Simulation summary

[DFT-HSE06] Pb2SnSTe2 (P3m1): unit cell dimension a = 4.435 Å, unit-cell edge length c = 10.97 Å, mass density = 7.291 g cm⁻³, mean NN distance = 3.054 Å, smallest interatomic separation = 2.935 Å
[DFT-r2SCAN] TaNbMoP₃ (P3m1), Ta-site W, 1 in 4: unit cell dimension a = 3.290 Å, unit-cell edge length c = 9.768 Å, average of the 6 shortest interatomic distances from the doping site = 2.492 Å, volumetric strain based on volume per atom = -0.776 %
[DFT-HSE06] RbCdCrCl6 (P312), Mn substituting for Cr, 1 in 6: unit cell dimension a = 6.586 Å, unit-cell edge length c = 7.308 Å, average of the 6 shortest interatomic distances from the doping site = 2.410 Å, volumetric strain based on volume per atom = 0.339 %
[DFT-r2SCAN] Ruddlesden-Popper Ba2SnO4 (I4/mmm), Au substituting for Sn, 1 in 5: unit cell dimension a = 4.180 Å, unit-cell edge length c = 13.21 Å, average of the 6 shortest interatomic distances from the doping site = 2.104 Å, volumetric strain based on volume per atom = 0.227 %
[DFT-HSE06] Ca2ZrPbO6 (R3), S substituting for O (site 1 of 2), 1 in 24: unit cell dimension a = 5.751 Å, unit-cell edge length c = 14.68 Å, average of the 4 shortest interatomic distances from the doping site = 2.542 Å, volumetric strain based on volume per atom = 2.762 %
[r2SCAN+D3(BJ)] ZrPt₂Se₄Te₂ (P3m1): unit cell dimension a = 3.819 Å, unit-cell edge length c = 16.97 Å
[DFT-r2SCAN] CrHfCN (Cm), Cr-site vanadium, 1 in 8: unit cell dimension a = 5.442 Å, cell length b = 3.150 Å, unit-cell edge length c = 5.299 Å, average of the 6 shortest interatomic distances from the doping site = 2.170 Å, volumetric strain based on volume per atom = 0.007 %
[DFT-r2SCAN] Ga3AlN4 (Fmm2): unit cell dimension a = 6.317 Å, cell length b = 12.63 Å, unit-cell edge length c = 8.926 Å